Computed values

At the HSE level, the (Ta$_{Hf}$–Ga$_{Hf}$) defect complex in HZO (Pc) (chemically ordered alloy, most stable configuration at every charge state) (remark: not checked against measurements) shows an acceptor ionization energy (0/-1) of 4.95 eV, a dε(0/-1)/dP, referenced to the VBM of 16 meV/GPa and a d(E$_C$ − E$_T$)/dp, 0/-1 level of -5 meV/GPa.